MgPtF₆ [#148] | r²SCAN | theoretical energy band gap 3.0 eV